First-principles data

DFT (PBEsol) gives wurtzite HgTe [P63mc] (on the lattice of CdTe) a bulk modulus B of 44 GPa. In the lab, unstrained HgTe (cubic ZnS type, F-43m) shows a bulk modulus of 44 GPa (mean cation polyhedral modulus, equals crystal's by symmetry).

DFT (PBEsol) gives sigma-Ta2Al [P42/mnm] (-1.2% biaxial strain in the (001) plane) a mean atomic volume of 16.4 Å^3/atom.

HSE06 hybrid DFT gives MnCsCl₃ [Pm3̄m, #221] (biaxially strained by -1.5% in the (001) plane) a calculated electronic band gap of 5.52 eV.

MACE-MPA-0 (machine-learned potential) gives Ru₄Pt₅Rh [P4/mmm, #123] (remark: without LO-TO splitting) a top zone-centre optical mode of 188 cm⁻¹.

rVV10 predicts that C₄H₅BrIN₃ [P1̄, #2] has an E_form of -0.18 eV per atom.

DFT-LDA predicts that UAuP2 [I4/mmm] has a density of electronic states g(E) within roughly 0.2 eV on either side of the Fermi level of 1.360 states/eV per atom.

HSE06 hybrid DFT gives SnCdPb₂Te₄ [R3m, #160] (at p = 2 GPa) a mean atomic volume of 30.9 Å^3/atom.

PET-OMat-S (machine-learned potential) gives CuGeF₆ [R3̄, #148] a lowest optical phonon frequency at Γ (imaginary shown as negative) of -120.0 cm⁻¹.

HSE06 hybrid DFT predicts that WP [P63/mmc] has a density of electronic states g(E) within roughly 0.2 eV on either side of the Fermi level of 0.685 states/eV per atom and an average electron speed at the Fermi level of 4.806 10⁵ m/s.

PET-OMat-S (machine-learned potential) predicts that IrNbSi [F4̄3m, #216] has an E_form of -0.71 eV per atom.

DFT (PBEsol) predicts that Sn₄Ca₂Ba [Immm, #71] (remark: without LO-TO splitting) has a top zone-centre optical mode of 178 cm⁻¹.

r2SCAN meta-GGA predicts that SnGe₅ [Cm, #8] (at p = 1 GPa) has a largest Ge–ligand distance in the first coordination shell of 2.618 Å.

MACE-MPA-0 (machine-learned potential) gives RhCo3Ni2Pt6 [I4/mmm] (remark: without LO-TO splitting) a top zone-centre optical mode of 222 cm⁻¹.

r²SCAN+D3(BJ) gives orthorhombic SnTi₃ (-4.5% (001) biaxial strain, out-of-plane dimension fixed) a density of electronic states g(E) within roughly 0.2 eV on either side of the Fermi level of 0.756 states/eV per atom, an energy relative to the unstrained structure of 77.14 meV/atom and a direction-averaged in-plane stress σip (positive for tension) of -17.58 GPa.

HSE06 hybrid DFT predicts that Zr₂HfBa₃P₆ [C2/m, #12] has a calculated electronic band gap of 0.00 eV.

PET-MAD-S 1.6 (machine-learned potential) predicts that Au₃La₃Sb₂AsH₃ [R3, #146] has a bulk modulus B of 70 GPa.